Within PBEsol+SOC, the (100) Pt6Ni5Al surface (space group C2/m) (6.5-Å-thick slab) is found to have a work function Φ of 5.36 eV.

MnPdNiAu (space group I-4m2) was studied in mBEEF (remark: doubtful), where its density of states within about 0.4 eV of the Fermi energy equals 0.645 states/eV per atom and its largest atomic spin magnetic moment equals 4.081 μ_B.

Within SevenNet-l3i5 (machine-learned potential), the (010) surface of Li3TaO4 (space group C2/m) (7.6 Å film) is found to have a surface energy γ of 1.36 J m⁻².

CuZn2Al (space group I4/mmm) was studied in PBEsol, where its elastic stiffness c13 equals 73.61 GPa, its elastic stiffness c33 equals 168.9 GPa, its elastic stiffness c44 equals 7.83 GPa, its Poisson's ratio from the Hill-averaged bulk and shear moduli equals 0.425, its longitudinal sound speed in the polycrystalline material equals 4.355 km/s and its aggregate shear-wave velocity VS equals 1.570 km/s.

Within PBEsol, a neutral Nb vacancy (7-fold site) in Nb5Si4 (space group P63/mcm) (niobium-rich, 36 atoms/cell) is found to have a defect formation enthalpy ΔHf of 1.94 eV.

Within LDA, a 2D sheet of ZrSnTe4 (space group P2/m) (1L nanosheet) is found to have a theoretical electronic band gap of 0.00 eV.

Within r2SCAN+rVV10, a neutral Zn-on-Ga antisite in Zr2ZnGa3 (space group R-3m) (24-atom cell, chemical potentials of the pure elements) is found to have a defect formation enthalpy ΔHf of 0.22 eV.

Cu substituting for Au (next to 7 Al) in CoAu3Al6 (space group P3m1) (1 in 12) was studied in MS2 (remark: doubtful: it includes the strain energy of another functional's geometry), where its substitutional energy equals 0.48 eV.

Within HSE06, a (100) film of ScZr2Co (about 9 Å thick (on the ordered crystal's own axes), with Ir for the outermost Co) is found to have a density of states within about 0.2 eV of the Fermi energy of 0.625 states/eV per atom, a near-EF spin polarization of 0.48 % and a largest atomic spin magnetic moment of 1.111 μ_B.

Within r2SCAN, AgIBr2 (space group C2/m) is found to have an electron effective mass m* of 0.41 m_e.

NaMg2AlSeS3 (space group Cm) was studied in PBEsol, where its heat of formation equals -1.25 eV per atom.

the (110) SrFeN2 surface (space group P21/c) (8.8-Å-thick slab) was studied in r2SCAN, where its mean nearest-neighbor separation equals 1.931 Å, its distance between the top and bottom atomic planes of the slab equals 7.997 Å and its separation of the closest pair of atoms equals 1.635 Å.

Within r2SCAN, the neutral Cu interstitial in SnGe4O9 (space group C2) (supercell of 28 atoms) is found to have a total spin moment per cell of 0.999 μ_B and a largest atomic spin magnetic moment of 0.180 μ_B.

Within GAM, the (10-11) surface of La2AuAl6Ge4 (space group R-3m) (3.7 Å film) is found to have a density of states within about 0.2 eV of the Fermi energy of 0.542 states/eV per atom.

A neutral Au vacancy in Ag2AuVS4 (space group I-42m) (32-atom cell) was studied in r2SCAN, where its density of states within about 0.4 eV of the Fermi energy equals 0.310 states/eV per atom.

Within mBEEF, an In atom occupying a Hg lattice site (site 2 of 2) in MgHgZnS3 (space group P3m1) (1/8 substitution) (remark: doubtful: the moment doesn't fit the electron count, so bands are partly filled on this k-mesh) is found to have a total spin moment per cell of 0.721 μ_B and a largest atomic spin magnetic moment of 0.056 μ_B.